compound & symmetry & method & result \\
\hline
BaCa₂Cu₂Ge₂ & No. 166 & r²SCAN & unscreened Drude plasma energy 1.73 eV; lowest bare plasma energy over all polarisations 1.54 eV; lowest plasmon energy 11.67 eV; absorptance averaged over the solar spectrum in the opaque limit 59 %; daylight transmittance of a 10 nm film 26 %; spectral width of the hyperbolic regime 0.00 eV \\
LaMg₅Ni & No. 63 & r²SCAN & C44 24.5 GPa; C55 48.9 GPa; C66 30.3 GPa \\